At the r2SCAN+rVV10 level, the reaction InCl(g) → InCl* (adsorption of a growth species) on GaAs (001) (clean, c(4x4) alpha phase) (1.28 nm² surface cell) (remark: not checked against measurements; includes a rearrangement of the surface) shows an adsorption energy E_ad (more negative means stronger binding) of -1.63 eV. According to r2SCAN+rVV10 on rescaled rev-vdW-DF2 geometries, atomic chlorine adsorbed on the aluminum-terminated (110) surface of Al3Ti (Cl at its most stable site, 1.4 atoms/nm²) (remark: the same calculation in rev-vdW-DF2 missed its lab check on pure metals) has an E_ads (Cl, ref. HCl − ½ H2 gas), negative if exothermic of -1.39 eV.